Within one-shot HSE06 on r2SCAN+rVV10 orbitals and geometries, a nonpolar o-phase (Pbcn) HfO2 (100) film with 6 layers of metal ions and vacuum on both sides (indexed with a = 4.9 Å, b = 5.7 Å, c = 5.2 Å, coverage of 1 HF per 30 Å² on each surface) (remark: not checked against measurements; sensitive to the arrangement of H; the k-mesh can miss a band edge) is found to have a depth of the bulk conduction band minimum below the mean vacuum level of the two faces of 2.52 eV. a freestanding (010)-oriented Hf0.5Zr0.5O2 thin film 6 cation layers thick, cut from the ferroelectric orthorhombic Pca2_1 phase ([001] polar axis, layer-by-layer Hf/Zr ordering, biaxial strain ε = +1.5%, adsorbate-free) was studied in one-shot HSE06 on r2SCAN+rVV10 orbitals and geometries (remark: not checked against measurements; it may have no barrier to the lower form; only metastable; the k-mesh can miss a band edge), where its depth of the bulk conduction band minimum below the mean vacuum level of the two faces equals 2.84 eV. a freestanding (100)-oriented ZrO2 thin film 4 cation layers thick, cut from the ferroelectric orthorhombic Pca2_1 phase (polar axis ∥ c, uncapped, with in-plane lattice relaxation, areas quoted as cut) was studied in one-shot HSE06 on r2SCAN+rVV10 orbitals and geometries (remark: not checked against measurements; the k-mesh can miss a band edge), where its E_vac − E_CBM(bulk) at the surface with the higher vacuum level equals 3.41 eV and its electron affinity from the bulk CBM at the surface with the lower vacuum level equals 3.03 eV.